DFT results

rev-vdW-DF2 run on As4 Cd1 Ge1 In2 (I-4, #82) finished: magnetic moment per atom = 0.00 μB/atom
r²SCAN run on B2 Cs1 Hf1 O9 Rb1 W1 (C2, #5) finished: calculated bandgap energy = 4.46 eV
r²SCAN run on platinum beryllium germanide PtBeGe (F-43m, #216), (110) facet finished: workfunction = 4.75 eV
r2SCAN+rVV10 run on LiIn3AlP3TeS (Imm2) finished: ΔE_f = -0.64 eV atom⁻¹
HSE06 run on barium scandium bismuth antimonide Ba₃ScBiSb₂ (C2/m, #12) finished: calculated bandgap energy = 1.38 eV
r2SCAN+rVV10 run on Ge3 In2 S2 Si1 (P3m1, #156), (01-13) facet (remark: may be polar) finished: surface energy γ = 0.97 J/m^2
HSEsol run on barium lead hafnium sulfide BaPbHf₂S₆ (Pmn2₁, #31) finished: electronic dielectric constant = 8.44, minimum optical phonon frequency at q = 0 = 37 1/cm, highest Γ-point phonon frequency including LO–TO splitting = 434 1/cm
r²SCAN run on Pd-Au compound Pd₃Au₄ (C2/m, #12) finished: magnetic moment per atom = 0.00 μB/atom
r²SCAN run on Al1 Mg2 Na2 O12 P3 (Iba2, #45) finished: ε_s = 12.2
r²SCAN run on F2 O10 Pb1 Ta3 Te1 Tl1 (P2₁2₁2₁, #19) finished: magnetic moment per atom = 0.00 μB/atom
r²SCAN run on magnesium hafnium gold boride MgHfAuB₃ (P-3m1, #164) finished: G-modulus = 105 GPa, elastic modulus (E) = 258 GPa
DD-r2SCANH with spin-orbit coupling run on CaAl2Se4 (Cccm) finished: calculated bandgap energy = 4.52 eV
r2SCAN with spin-orbit coupling run on Cd4SeS3 (P-4m2) finished: split-off energy Δ_0 at the VBM in r²SCAN = 0.147 eV, r2SCAN spin splitting at the valence band maximum = 0.000 meV, linear spin-splitting coefficient at the valence band maximum (r2SCAN) = 0.04 eV Å, proportion of Rashba-type spin texture at the VB edge calculated with r²SCAN = 0.00 %, r2SCAN spin splitting at the conduction band minimum = 0.000 meV
r²SCAN run on Ti3Pt3GaGeSi (Cm) finished: magnetic moment per atom = 0.00 μB/atom
r2SCAN+U run on sodium copper titanium oxide Na₂CuTiO₄ (C2/c, #15) (remark: without LO-TO splitting) finished: highest phonon wavenumber at q = 0 (without LO–TO splitting) = 682 1/cm
r²SCAN run on Ta-Os-Ir-Zn compound Ta₂OsIr₃Zn₂ (P4₂/nnm, #134) finished: ΔE_f = -0.52 eV atom⁻¹